Computed values

Formula & Symmetry & Functional & Result \\
\hline
orthorhombic Bi3 Cd2 Li4 Mg2 Sb1 & Fmm2 & r2SCAN meta-GGA & Sb–neighbour distance averaged over the 8 closest atoms 2.903 angstrom \\
monoclinic As1 Mg4 Pd6 Sb1 & C2/m & r2SCAN meta-GGA & Sb–neighbour distance averaged over the 8 closest atoms 2.788 angstrom; As–neighbour distance averaged over the 8 closest atoms 2.716 angstrom \\